Compound & Space group & Case & Method & Result \\
\hline
Ca3In2As4 & Pnnm & +3% biaxial strain in the (010) plane & MACE-MPA-0 (machine-learned potential) & strain energy per atom 11.22 meV/atom; average in-plane stress (tensile positive) 2.121 GPa \\
RbLiTa2O6 & R32 & - & PBE & lowest zone-center optical phonon frequency (negative if imaginary) -191.8 cm^-1 \\
Al5GaAs4Sb2 & P1 & -2% biaxial strain in the (100) plane & LDA & effective mass of electrons 0.09 m₀ \\
Ag6InSn & Pmm2 & - & LDA & calculated E_g 0.00 eV \\
In4Te2SeS & P3m1 & - & PBE+D3(BJ) & shear modulus (VRH average) 13.46 GPa; polycrystalline Young's modulus (Hill) 34.59 GPa; elastic modulus C11 56.41 GPa; elastic modulus C12 19.32 GPa; elastic modulus C13 16.27 GPa; elastic modulus C33 33.32 GPa \\
RuPtNiSi6 & P3m1 & - & PW91 & heat of formation -0.33 eV/atom \\
Ni2MnGa & Fm-3m & - & PBEsol & average volume per atom 11.6 Å3/atom \\
PbO & - & nanosheet & PBEsol & ionization potential 4.87 eV \\